[LDA] polar o-ZrO2 with 6.25% of the cations replaced by Lu and 1.56% of the O sites left vacant as compensation, biaxially strained (0%) (001) film, single Zr30Lu2O63 SQS, coherent polarization reversal by exchange of the polar and nonpolar spacer layers (remark: the same calculation in r2SCAN+rVV10 missed its lab check; real films switch at far lower fields): theoretical intrinsic coercivity from the steepest slope of the polarization-reversal path, forward = 7.3 MV/cm, intrinsic coercive field from the maximum slope of the switching path, backward = 6.0 MV/cm
[HSE06 on r2SCAN geometries] AlN in P63mc, O on N's site at the perfect basal screw dislocation, Burgers vector 1/3⟨11-20⟩, line along ⟨11-20⟩, core structure: shuffle set, in the middle of a six-membered ring, one defect per 12.4 Å of line (remark: not checked against measurements): ground-state charge of the core-segregated defect with E_F at the middle of the band gap = 1 e, equilibrium charge state q in the bulk for E_F = E_VBM + E_g/2 = 1 e, (+1/0) transition level above the bulk valence band maximum for the defect at the dislocation core = 3.98 eV, (0/-1) transition level above the bulk valence band maximum for the defect at the dislocation core = 4.09 eV, charge transition level ε(+1/-1) in the bulk, relative to the VBM = 5.15 eV
[r2SCAN ΔSCF on r2SCAN+rVV10 geometries] bare (001) surface of monoclinic HfO2, Si atom (bonded to 3 Cl and Si, and to 2 O of the surface) of intact adsorbed Si2Cl6, adsorbate coverage of 0.95 per nm² (remark: not checked against measurements; the surface is metastable, as it has a lower form; at best metastable, as a reacted form is lower): Si 2p3/2 core-level shift (CLS) from the line of Si with bonds to 3 Cl and to Si in gas-phase Si2Cl6 = -1.47 eV, Si 2p3/2 chemical shift in the initial-state approximation, referenced to silicon bonded to 3 Cl and one Si in the free Si2Cl6 molecule = -0.22 eV, relaxation contribution to the Si 2p3/2 chemical shift, referenced to silicon bonded to 3 Cl and one Si in the free Si2Cl6 molecule = -1.25 eV
[DD-PBE0 on HSE06 geometries] gallium nitride (GaN), complex of a magnesium-for-gallium substitution and an iron-for-gallium substitution, charge 0, spin 2, about Cs symmetry, nucleus: Mg with 4 N at 2.02 to 2.14 Å, part of the defect, 3.15 Å from the atom with the most spin: C_Q(²⁵Mg) = 8.81 MHz, Voronoi spin population of the atom = 0.000 electrons
[r2SCAN+rVV10] otherwise H-covered diamond(110), reaction NH2* → NH* + H* (decomposition of an adsorbed fragment; the group's H moves to a surface C atom that is bonded to its site) at two bonded surface atoms (C-NH2 and bare C), 1.07 nm² cell (remark: its k-points omit Γ, so the gap may be too wide): highest occupied level of the slab relative to the vacuum level before the reaction = -3.64 eV, E_LUMO − E_vac of the slab before reaction = -1.43 eV
[rev-vdW-DF2] α-cristobalite SiO2(101) with 4.9 single silanols per nm², band of the rock of CH3 bonded to O (6 modes per cell) at the reacting site after the step O-H* + Si(nPr)(OMe)3 → O-Si(OMe)3* + C3H8, 1.6 nm² cell (remark: not checked against measurements; the product may have lower forms): IR intensity per cell with the field normal to the surface = 7.0 km/mol
[PBEsol on HSE06 geometries] 4H-SiC in P63mc, Cl on C's site next to vanadium (V, which isn't a vacancy) on Si's site, 4H polytype, charge 0, spin 1, on the quasi-cubic site of C and the quasi-cubic site of Si, about Cs symmetry, nucleus: V with 4 C at 1.98 to 2.46 Å and 1 Cl at 2.35 Å, part of the defect and with the most spin: Voronoi spin population of the atom = 1.604 electrons
[r2SCAN+rVV10//rev-vdW-DF2] the reaction Ru(dmbd)(CO)3(g) + 5 O3(g) → Ru(s) + 9 CO2(g) + 5 H2(g), dmbd: 2,3-dimethylbutadiene (remark: this method missed its lab check, putting depositions too far uphill): electronic energy change of the reaction, ΔE = -38.01 eV, ΔG_rxn (200 °C, each gas at 1 bar) = -43.25 eV, ΔG_rxn (300 °C, each gas at 1 bar) = -44.21 eV, ΔG_rxn (400 °C, each gas at 1 bar) = -45.16 eV
[HSE06 on r2SCAN+rVV10 geometries] ZB GaN containing 8.33% beryllium and 8.33% titanium (cation basis), no applied stress, one SQS realization with cell contents Ga40Be4Ti4N48 (remark: not checked against measurements): energy difference from the wurtzite phase, E − E_wurtzite = 7.0 meV per formula unit
[rev-vdW-DF2//r2SCAN+rVV10] β-phase Si3N4(0001) at coverages of 6.0 NH2 nm⁻² and 6.0 NH nm⁻², reaction N-H* + GeF4 → N-GeF3* + HF (first ligand exchange), periodic cell with a 1.50 nm² cross section (remark: r2SCAN+rVV10 missed its lab check on barriers): intrinsic activation energy (adsorbed state to transition state) = 0.91 eV, ΔE_TS (vs. separated reactants) = -0.44 eV, reverse barrier height measured from the adsorbed product state = 0.16 eV, overall barrier for reaction and desorption, taken as the largest uphill energy difference from any earlier to any later state = 0.99 eV
[r2SCAN+rVV10] hydrogen-terminated germanium (111) with one Ge-H bond per top-layer atom, etch step (*Ge)GeH2F + HF(g) → *GeH + GeH2F2(g) (HF breaking the last Ge-Ge back bond), periodic slab with a lateral area of 1.25 nm²: outward dipole moment of the cell at the TS relative to the unreacted surface = 0.03 e Å, Hirshfeld charge on the reacting F atom at the transition state = -0.24 e, Hirshfeld charge on the reacting H atom at the transition state = 0.01 e, outward surface dipole change per cell from before to after the step, with any gas-phase product removed = 0.09 e Å
[r2SCAN] Zn on Si's site near the interface of amorphous SiO2 on amorphous InGaZnO4 (model 2), 1.6 Å into the amorphous SiO2 from interface 2, at a site bonded to 4 O (remark: one site in one model; includes a wider rearrangement of the stack; involves a charge at which the stack's own anions bond to each other; not converged with the cell's size; the same calculation in HSE06 missed its lab check): (+1/-2) charge transition level above the VBM of amorphous InGaZnO4 = 0.39 eV
[HSE06] alpha-Al2O3 in R-3c, C on Al's site next to La on Al's site, charge -2, spin 1/2, about C1 symmetry, nucleus: O with 1 C at 1.41 Å, 2 Al at 1.87 to 1.91 Å and 1 La at 2.19 Å, 1.41 Å from the atom with the most spin: p contribution to the site's PAW-sphere spin magnetisation = 0.028 electrons
[RPBE on rescaled r2SCAN geometries] titanium aluminum nitride (Ti2AlN) in No. 194, Cl trapped at a vacancy of N, Cl coordinated by 6 Ti (remark: not checked against measurements): binding energy E_b between the vacancy and the Cl interstitial (zero-point vibrations omitted, positive if binding is favourable) = 2.14 eV, Cl–vacancy binding energy (relative to interstitial Cl, positive for attraction, with r2SCAN ZPE correction) = 2.12 eV
[r2SCAN+rVV10//rev-vdW-DF2] the reaction MoO2Cl2* → MoOCl2* + O* on Si-terminated tetragonal MoSi2(112) precovered with 4.0 N(CH3)2 per nm², 1.24 nm² cell (remark: the same calculation in rev-vdW-DF2 missed its lab check on clean surfaces' barriers; the surface itself rearranges): E_TS(covered) − E_TS(clean), both relative to the gas phase = 0.07 eV
[r2SCAN+rVV10] clean Rh(111), band of the bend of CH bonded to two C and Rh (the 5th highest in wavenumber of 6 such; 2 modes per cell) at the reacting site after the step RuCp2 → Ru(C5H5)* + C5H5*, lateral cell size 1.0 nm² (remark: such values missed their lab check in r2SCAN+rVV10; the product may have lower forms): ω_harm (intensity-weighted mean) = 890 cm-1
[HSE06 on r2SCAN geometries] gallium arsenide (GaAs) in No. 216, Te on As's site at the perfect screw dislocation, Burgers vector 1/2⟨110⟩, line along ⟨110⟩, core structure: glide set, reconstructed with a double period, one defect per 16.0 Å of line (remark: the same calculation in r2SCAN missed its lab check in Si): defect–dislocation binding energy for q = +1, positive for attraction = 0.35 eV
[r2SCAN+rVV10//rev-vdW-DF2] reaction 1/2 [CoCl2]2(g) + 22/3 SiH2Cl2(g) → CoSi2(s) + 2/3 SiCl4(g) + 14/3 SiHCl3(g) + 5 H2(g) (remark: this method missed its lab check, putting depositions too far uphill): electronic energy change of the reaction, ΔE = -3.68 eV, ΔG_rxn (200 °C, each gas at 1 bar) = -4.47 eV, ΔG_rxn (300 °C, each gas at 1 bar) = -4.59 eV, ΔG_rxn (400 °C, each gas at 1 bar) = -4.73 eV
[r2SCAN on r2SCAN+rVV10 geometries] bare Ir(111), O atom (in C2CoNO3; bonded to C; O-C 1.14 Å) of reacted Co(CO)3(NO) (split into C2CoNO3 (on Ir) and CO (on Ir)), coverage 0.98 per nm² (remark: other products may be lower; a charge-transfer final state, so the main line may lie higher): net Bader charge of the core-ionized oxygen atom, core-hole charge included = -0.71 e, adsorbate's uptake of Bader electrons in response to core ionisation (overstates the charge transfer) = 0.93
[PBEsol on HSE06 geometries] indium gallium zinc oxide (InGaZnO4) in No. 10, tungsten-for-indium substitution, Ga and Zn ordered in rows, charge +2, spin 1/2, on the In site with 6 O at a mean 2.19 Å, about Ci symmetry (remark: sensitive to the k-mesh): integrated spin density summed over all Ga sites = 0.01 electrons, integrated spin density summed over all In sites = 0.07 electrons, integrated spin density summed over all O sites = 0.26 electrons, integrated spin density summed over all W sites = 0.65 electrons, integrated spin density summed over all Zn sites = 0.01 electrons
[RPBE] vanadium nitride (VN) in No. 225, under uniaxial tension along [111], all other stress components relaxed (remark: the same calculation in r2SCAN missed its lab check; in r2SCAN the structure is unstable, or nearly so, even before it's strained; another distortion may set in much earlier; earlier instabilities weren't tested): theoretical tensile strength, taken at the first true-stress peak = 99.6 GPa
[BEEF-vdW on rev-vdW-DF2 geometries] uncoated beta-Ga2O3(010), ordered monolayer of the phosphonic acid C12H27O3P (R-PO(OH)2 → RPO3H* + H*, R = dodecyl, H* on a surface anion), 4.37 molecules/nm², 3 per cell (remark: this kind of calculation missed its lab check; such changes were mostly too negative; protons moved, so the layer isn't quite the equation's product): work function shift ΔΦ on coating (vacuum-level step, excluding band bending) = -0.82 eV
[optB88-vdW//rev-vdW-DF2] loss of CH2CHCH2 from adsorbed Ni(CH2CHCH2)2, giving Ni(CH2CHCH2)* and CH2CHCH2*, on Si-terminated NiSi2(111) already carrying 5.2 CH2CHCH2 per nm², simulation cell of 1.15 nm² in the surface plane (remark: the same calculation in rev-vdW-DF2 missed its lab check on clean surfaces' barriers; the layer has a lower arrangement that the search missed; the layer rearranges into a higher form than its reference, and a lower one may exist; the search may have missed a lower arrangement of the layer; any barrier to entering the layer is left out): apparent activation barrier, referenced to the gas-phase reactant = -0.08 eV
[r2SCAN+rVV10 on r2SCAN geometries] ordinary-density a-SiO2 from a bond-switching model, with one extra Co atom, averaged over cells with only the lowest-energy site of each counted (remark: not checked against measurements; the glass is a bond-switching model; charge or spin leaves the guest in some cells; inside a band): (2+/3+) triple donor level above the valence band = -1.46 eV
[r2SCAN+rVV10] polar orthorhombic (Pca21) ZrO2 with Nd on 6.25% of the cation sites and compensating vacancies on 1.56% of the O sites, clamped to the polar phase's (111) plane at -2% biaxial strain, in its own lowest orientation, one quasi-random Zr30Nd2O63 cell: volume per cation site = 33.90 Å3, mean in-plane stress (tensile positive) = -6.7 GPa
[r2SCAN ΔSCF on HSE06 geometries] Si(001)–HfO2 interface, O atom (bonded to 3 Hf at 2.00 to 2.17 Å; 2.4 Å from the defect's centre; 7.1 Å into the amorphous HfO2 from the other interface) at an O vacancy (charge 0; 6.6 Å into the amorphous HfO2 from the interface) in a stack (remark: atoms' shifts narrowly missed their lab check; one small model of the interface): ΔE_B(O 1s) referenced to the average line position inside the a-HfO2 layer without the defect = -0.18 eV
[r2SCAN+rVV10] a single Pb adatom on W(110): shortest adatom–W bond length at the saddle point of the hop with the lowest activation energy = 2.86 Å, transition-state height above the clean surface's topmost atom, for the lowest-barrier hop = 2.48 Å, Bader charge at the saddle point of the lowest-barrier hop = 0.14 e, magnitude of the Hirshfeld atomic spin population N↑ − N↓ of the adatom at the easiest hop's saddle point = 0.00 μ_B
[optB88-vdW//rev-vdW-DF2] W adatom on Si-terminated tetragonal WSi2(112) at a CH precoverage of 4.8 nm⁻², simulation cell of 1.24 nm² in the surface plane (remark: the same calculation in rev-vdW-DF2 missed its lab check on clean surfaces; the layer rearranges into a higher form than its reference, and a lower one may exist): E_f vs. bulk W = 1.26 eV, change in adsorption energy relative to the clean surface (positive = weaker binding) = -0.18 eV
[HSE06 on r2SCAN geometries] a-In–Ga–Zn–O with cation ratio In:Ga:Zn = 1:4:1, O atom (bonded to 1 In and 2 Ga; 2.71 Å from the defect) at interstitial H (charge -1; as H on metal; nearest metals In at 1.8 Å, In at 3.0 Å, Ga at 3.1 Å, Ga at 3.2 Å and Ga at 3.2 Å) (remark: such values missed their lab check; a learned potential made the glass; usually not the lowest form at this charge; includes a lasting rearrangement of the glass): ¹⁷O QCC (C_Q) = 6.74 MHz
[RPBE//r2SCAN+rVV10] Br-covered Al(100) at a coverage of 12.6 Br atoms/nm², starting from the clean surface, removal of one surface atom as AlBr3(g), lateral cell area of 1.27 nm² (remark: not checked against measurements; a rebuilt layer, which a real surface needn't reach; an upper bound): E_rem, lowest value among the sites found, any ligands sourced from the surface = -1.11 eV
[detailed balance with unit sticking on rev-vdW-DF2] Mo((CH3)3CN)2(N(CH3)2)2 adsorbed on Si-terminated Mo3Si(110) (remark: this method missed its lab check on binding energies): log10(k_des/s⁻¹) at 200 °C = -9.7, log10(k_des/s⁻¹) at 300 °C = -3.8, log10(k_des/s⁻¹) at 400 °C = 0.3
[RPBE//r2SCAN+rVV10] initially bare Nb(110), after adsorbing 4.3 F per nm², reaction F(g) → F(surface), 0.92 nm² cell (remark: r2SCAN+rVV10 missed its lab check): integral reaction energy at this coverage, averaged from zero coverage = -5.36 eV